According to DFT-LDA, C6H6N2O2Se (space group P-1) has a theoretical minimum vertical band gap of 2.514 eV.

At the PET-OMat-S (machine-learned potential) level, KRuBi2O6 (space group R3) (-1.2% biaxial strain in the (0001) plane) shows a V/N of 16 Å³/atom.